Computed values

We ran WC on Br1 F5 Pb3 (space group Cmc2_1, no. 36) (P = 4.5 GPa) and found that its calculated VBM–CBM gap is 3.40 eV. We ran PBE+D3 on trigonal Se (+1% isotropic strain within the (0001) plane) and found that its E_strain is 0.324 meV/atom and its average of the two in-plane principal stresses (tension taken as positive) is 0.194 GPa.